Simulation summary

Compound & Space group & Case & Method & Remark & Result \\
\hline
amorphous In-Zn oxide (In:Zn = 1:3) & - & Zn atom (bonded to 4 O; to 5 O without the defect; 2.43 Å from the defect) at an O vacancy holding one H (charge +1; as H on metal; the missing O was bonded to 1 In and 3 Zn; nearest metals Zn at 2.0 Å, Zn at 2.0 Å, In at 2.4 Å, Zn at 2.4 Å and Zn at 3.2 Å) & DFT (r2SCAN) & such values missed their lab check; a learned potential made the glass; the sign means little, as η is near 1 & quadrupole coupling C_Q of ⁶⁷Zn 24.6 MHz; field-gradient asymmetry η 0.99 \\
clean CoSi$_{2}$(111) surface terminated by a Si-Co-Si trilayer & - & etch step SF6(g) → 3 F (each on 1 Si) + SF3 (near the surface, with no covalent bond to it), where the SF3 is held as a cation (SF6 breaking its S-F bond), periodic surface cell, 1.10 nm² in area & rev-vdW-DF2//r2SCAN+rVV10 & not checked against measurements & activation barrier (from the adsorbed state) 0.41 eV; transition-state energy (relative to the separated reactants) 0.24 eV; reverse barrier 4.51 eV; overall barrier (largest rise from any state to a later one) 0.41 eV \\
TaSi$_{2}$ & P6$_{2}$22, hexagonal & 0.2 at.% Si-rich & r2SCAN + transition-state theory with r2SCAN vibrations & this method missed its lab check on diffusion in compounds; a lower path may exist & Arrhenius activation energy at 300 °C of the net-transport (not tracer) diffusivity of whole formula units (along c) 4.58 eV; log10 of the net-transport (not tracer) diffusivity of whole formula units in cm²/s at 100 °C (along c) -65.6; log10 of the net-transport (not tracer) diffusivity of whole formula units in cm²/s at 300 °C (along c) -44.0; log10 of the net-transport (not tracer) diffusivity of whole formula units in cm²/s at 400 °C (along c) -38.0; prefactor of the net-transport (not tracer) diffusivity of whole formula units (along c) 0.0002 cm²/s; activation volume of the net-transport (not tracer) diffusivity of whole formula units (along c) -0.11 atomic volumes \\
bare copper(111) & - & reaction Hf(NMe2)4 → C8H23HfN4* + H* (by C-H scission; Hf(NMe2)4 = tetrakis(dimethylamido)hafnium) at a full inhibitor layer of 3-hexyne (bound by hexyne → C6H9* + ½ H2; 2.7 per nm²), 1.48 nm² of surface per supercell & r2SCAN+rVV10 & an unconfirmed saddle; the inhibitors move aside, over an unknown barrier & Bader charge of the reacting Cu atom at the transition state 0.06 e; Bader charge of the reacting C atom at the transition state 0.53 e; Bader charge of the reacting H atom at the transition state -0.28 e \\
Ti_ad on free-standing ML 2H-WS$_{2}$ & - & - & rev-vdW-DF2 & the same atoms are lower as another defect; not checked against measurements & formation energy when neutral (from hcp Ti) 3.18 eV \\
gas-phase dissociation Mg(OH)(OEt) → Mg(OH) + OEt & - & - & PBE0-D3(BJ)//ωB97X-D3(BJ) & not checked against measurements; a structure keeps a stray imaginary mode & bond dissociation energy at 0 K 3.74 eV \\
(101) surface of α-cristobalite SiO$_{2}$ with a single-silanol density of 4.9 nm⁻² & - & C atom (in C6H19N3Sb; bonded to 3 H and N; C-N 1.48 Å; one of 2 alike) of reacted Sb(NMe2)3 (turned into C6H19N3Sb (with H from the slab, on O)), surface coverage 0.61 nm⁻² & r2SCAN+rVV10 & other products may be lower & bond length C-H 1.09 Å; height above the adsorbate-free surface's top heavy atom 1.5 Å \\
amorphous In-Ga-Zn oxide (In:Ga:Zn = 4:1:1) & - & O atom (of a hydroxyl; neighbours In at 2.17 Å (which has 5 O), In at 2.24 Å (6 O), In at 2.33 Å (6 O); H at 0.977 Å; 0.98 Å from the defect) at interstitial H (charge +1; as a hydroxyl; nearest metals In at 2.5 Å, In at 2.6 Å, In at 2.8 Å, Ga at 3.1 Å and In at 3.1 Å) & r2SCAN with half a core hole & such values missed their lab check; a learned potential made the glass & shift of the onset of the O K-edge absorption (relative to the same atom without the defect) 2.37 eV; shift of the centroid of the O K-edge absorption (relative to the same atom without the defect) 1.27 eV \\
single iridium adatom on the (110) surface of tungsten with half a monolayer of oxygen ordered (2×1) in threefold hollow sites & - & - & r2SCAN+rVV10 & - & distance to the nearest W atom (at its lowest site) 2.44 Å; height above the clean surface's outermost atom (at its lowest site) 0.64 Å; Bader charge (at its lowest site) -0.72 e; magnitude of its Hirshfeld spin moment (at its lowest site) 0.00 μB \\
w-Al$_{0.67}$Sc$_{0.33}$N:B with B at 8.33% of cation sites & - & (0001) film, -3% biaxial strain, one Al$_{28}$Sc$_{16}$B$_{4}$N$_{48}$ SQS & DFT-PBEsol & not checked against measurements & static permittivity perpendicular to c (at fixed strain) 10.85; static permittivity along c (at fixed strain) 14.77 \\
beta-Si$_{3}$N$_{4}$ & - & boron–oxygen defect pair (B$_\text{Si}$–O$_\text{N}$), charge -1, spin 1/2, on the N site with 3 Si at a mean 1.74 Å, about C1 symmetry, nucleus: B with 3 N at 1.52 to 1.55 Å and 1 Si at 2.27 Å, part of the defect and with the most spin & PBEsol on HSE06 geometries & this charge is never the stable one & isotropic ¹¹B hyperfine coupling a 58.5 MHz; axial ¹¹B hyperfine coupling b (A∥ = a + 2b) 33.5 MHz; quadrupole coupling eQVzz/h of ¹¹B 0.17 MHz; net spin on the atom (in its Voronoi cell) 0.443 electrons \\
amorphous oxide of In and Zn in the atomic ratio 1:5 & - & In atom (bonded to 5 O; 3.42 Å from the defect) at an O vacancy holding one H (charge -1; as H on metal; the missing O was bonded to 4 Zn; nearest metals Zn at 1.8 Å, Zn at 1.9 Å, Zn at 2.1 Å, Zn at 2.7 Å and Zn at 3.1 Å) & DFT (r2SCAN) & not checked against measurements; a learned potential made the glass; it may ionize in a larger cell; metals trap two of the electrons, and in HSE06 such forms are almost never as stable as charge +1; without the cell's charged background, about 0.2 eV higher per unit of positive charge; with the core hole its sign may differ & initial-state In 1s binding-energy shift (relative to its element's mean in the defect-free film) 0.06 eV; initial-state In 1s binding-energy shift (relative to the same atom without the defect) -0.21 eV \\
a-In–Ga–Zn–O with cation ratio In:Ga:Zn = 2:3:1 & - & O atom (of those within 4 Å) whose 1s level changes most at an O vacancy holding one H (charge +1) & LAK ΔSCF on r2SCAN geometries & not checked against measurements; a learned potential made the glass; without the cell's charged background, about 0.2 eV higher per unit of positive charge; some sites include a lasting rearrangement of the glass & core-level O 1s binding-energy shift (relative to its element's mean in the defect-free film, mean over 6 sites) 0.19 eV; core-level O 1s binding-energy shift (relative to its element's mean in the defect-free film, lowest of 6 sites) -0.30 eV; core-level O 1s binding-energy shift (relative to its element's mean in the defect-free film, highest of 6 sites) 0.69 eV \\
ZnInGaO4 & R3m & As on Zn's site, ordered model, charge +1, no free-carrier scattering, 1e20 defects/cm³ & HSE06 (partly with r2SCAN force constants) + T-matrix and Boltzmann transport & the same calculation in r2SCAN missed its lab check on dopants that give free carriers; the real, disordered material conducts heat much less well & mean phonon-defect scattering rate from the mass change alone (0.5 THz) 0.00010 ns⁻¹; mean phonon-defect scattering rate from the mass change alone (1 THz) 0.0018 ns⁻¹; mean phonon-defect scattering rate from the mass change alone (1.5 THz) 0.010 ns⁻¹; mean phonon-defect scattering rate from the mass change alone (2 THz) 0.044 ns⁻¹; mean phonon-defect scattering rate from the mass change alone (3 THz) 0.63 ns⁻¹; mean phonon-defect scattering rate from the mass change alone (4 THz) 2.9 ns⁻¹ \\
a-In–Ga–Zn–O with cation ratio In:Ga:Zn = 5:1:3 & - & Zn atom (bonded to 4 O; 3.85 Å from the defect) at an O vacancy (charge 0; the missing O was bonded to 3 In and 1 Ga; nearest metals In at 2.0 Å, In at 2.1 Å, In at 2.3 Å, Ga at 2.6 Å and In at 3.5 Å) & HSE06 on r2SCAN geometries & such values missed their lab check; a learned potential made the glass; it may ionize in a larger cell; the sign means little, as η is near 1 & quadrupole coupling C_Q of ⁶⁷Zn 12.8 MHz \\
orthorhombic Ta$_{3}$N$_{5}$ & - & chlorine-on-nitrogen substitution (Cl$_\text{N}$), site 8f (3 × Ta, mean bond length 2.01 Å) & HSE06 + a hydrogenic model with r2SCAN's band mass & - & transition level above valence band (+2/+1) 2.26 eV; transition level below conduction band (+2/+1) 0.01 eV; transition level above valence band (+1/0) 2.27 eV; transition level below conduction band (+1/0) 0.00 eV \\
SiC & P63mc & slip by 1/3[2-1-10] on (0001), 4H polytype, in the shuffle set, with 10×10²⁰ free electrons per cm³ & HSE06 on r2SCAN geometries & not checked against measurements & unstable stacking fault energy (also relaxed sideways) 3687 mJ/m² \\
c-BAs & - & fluorine-on-arsenic substitution (F$_\text{As}$), q = +1, S = 1/2, F displaced from the lattice site & DFT (r2SCAN) & - & displacement of F from the lattice site 0.67 Å \\
isolated neutral S–La diatomic system & - & in the lowest electronic state located & scalar-relativistic r2SCAN & - & highest occupied orbital energy (0.25 Å apart) -3.89 eV; highest occupied orbital energy (0.3 Å apart) -3.37 eV; highest occupied orbital energy (0.35 Å apart) -1.64 eV; highest occupied orbital energy (0.4 Å apart) -3.81 eV; highest occupied orbital energy (0.45 Å apart) -4.67 eV; highest occupied orbital energy (0.5 Å apart) -4.06 eV \\
elementary step Mo(CO)$_{2}$* + * → Mo(CO)* + CO* on Mo(110) & - & - & rev-vdW-DF2 & this method missed its lab check; an earlier saddle may be higher; the saddle is mainly another motion than the bond's breaking; the top lies below the separated reactants or products & activation barrier from the adsorbed reactant 0.41 eV \\
reaction CCHCHCHC* → CHCHCHC* + C* on Al-terminated θ-CuAl$_{2}$(001) & - & - & harmonic transition-state theory on RPBE//rev-vdW-DF2 & - & log10 of the forward rate constant in s⁻¹ (200 °C) -1.6; log10 of the forward rate constant in s⁻¹ (300 °C) 0.9; log10 of the forward rate constant in s⁻¹ (400 °C) 2.7; log10 of the backward rate constant in s⁻¹ (300 °C, per site at unit coverages) 7.8 \\
AlLi & Fd$\bar{3}$m, cubic & Li_Al-V_Al pair & DFT (r2SCAN) & not checked against measurements; its lowest form is Li vacancy plus 2 × Li on Al's site & migration volume 1.6 Å³; Vineyard attempt frequency 32 THz; magnitude of the saddle's imaginary frequency 3.7 THz \\
In$_{2}$O$_{3}$ (amorphous) & - & In atom (bonded to 5 O and 1 H; to 6 O without the defect; 2.32 Å from the defect) at an O vacancy holding one H (charge +1; as H on metal; the missing O was bonded to 4 In; nearest metals In at 1.9 Å, In at 2.2 Å, In at 2.3 Å, In at 2.5 Å and In at 3.7 Å) & HSE06 on r2SCAN geometries & such values missed their lab check, which had only other elements; a learned potential made the glass & quadrupole coupling C_Q of ¹¹⁵In 291 MHz \\
gas-phase reaction WCl5(NCO) → WCl5 + NCO & - & - & a collision-limit estimate on PBE0-D3(BJ) & not checked against measurements; spin-orbit coupling is treated only roughly & log10 of an upper bound on the high-pressure rate constant in s⁻¹ (200 °C) -9.0; log10 of an upper bound on the high-pressure rate constant in s⁻¹ (300 °C) -4.1; log10 of an upper bound on the high-pressure rate constant in s⁻¹ (400 °C) -0.7 \\
the reaction PH2* → PH* + H* on Si-terminated MnP-type RhSi(011) (axes b < a < c) & - & - & optB88-vdW//rev-vdW-DF2 & the same calculation in rev-vdW-DF2 missed its lab check & activation barrier from the adsorbed reactant 0.50 eV \\
TaLiO$_{3}$ & R3c, rhombohedral & LiNbO$_{3}$-type, uniaxial compression along [2$\bar{1}$$\bar{1}$0], other stress components relaxed & DFT (r2SCAN) & - & distance between the Ta-O neighbours that the load stretches most (at 10% compressive strain) 2.207 Å; distance between the Ta-O neighbours that the load stretches most (at 12% compressive strain) 2.248 Å; distance between the Ta-O neighbours that the load stretches most (at 14% compressive strain) 2.296 Å; distance between the Ta-O neighbours that the load stretches most (at 15.4% compressive strain) 2.355 Å; distance between the Ta-O neighbours that the load stretches most (at 16% compressive strain) 2.378 Å; distance between the Ta-O neighbours that the load stretches most (at 17% compressive strain) 2.415 Å \\
gas-phase electron-impact dissociative ionization TaCl$_{2}$I + e⁻ → Cl⁺ + TaClI + 2e⁻ & - & - & r2SCAN-D4//ωB97X-D3(BJ) & not checked against measurements; a ground state's spin is unsure & thermochemical threshold energy at 0 K 17.90 eV \\
a Si dangling bond (backed by two Si and one O) with B in place of the Si near the interface of HfO2/SiO2 on Si(001) & - & 0.6 Å into the Si from interface 1, the upper (001) face of Si against SiO2 & HISS & one site in one model; a metastable level in HSE06; its depth differs with its charge; the same calculation in HSE06 missed its lab check & transition level above valence band of Si (+2/+1) 0.01 eV \\
isolated neutral Rh–Au diatomic system & - & lowest electronic state found, head-on collision, vs. center-of-mass energy & scalar-relativistic PBE0 & not checked against measurements & distance of closest approach (at 1 eV) 1.977 Å; distance of closest approach (at 3 eV) 1.883 Å; distance of closest approach (at 10 eV) 1.703 Å; distance of closest approach (at 30 eV) 1.485 Å; distance of closest approach (at 100 eV) 1.217 Å; distance of closest approach (at 300 eV) 0.976 Å \\
bare (010) surface of β-Ga$_{2}$O$_{3}$ & - & ligand transfer O* + NbF5 → O-NbF4* + F*, which hands F to a top Ga atom (originally bonded to 3 O), periodic surface cell, 1.37 nm² in area & RPBE//r2SCAN+rVV10 & not checked against measurements; the surface is metastable, as it has a lower form & reaction energy (from the separated reactants to the product) -2.70 eV \\
gas-phase reaction ZrF4(NH3) → ZrF4 + NH3 & - & - & ωB97M(2)//PBE0-D3(BJ) & not checked against measurements & bond dissociation enthalpy at 298 K 93.8 kJ/mol \\
w-Ga$_{0.75}$Sc$_{0.25}$N:In with In at 2.08% of cation sites & - & no applied stress, one SQS realization with cell contents Ga$_{35}$Sc$_{12}$InN$_{48}$, uniformly poled (one domain) & DFT (r2SCAN) & not checked against measurements & piezoelectric constant e33 1.42 C/m²; piezoelectric constant e31 -0.49 C/m²; piezoelectric constant e15 -0.26 C/m²; piezoelectric constant e31,f of a clamped film -1.11 C/m² \\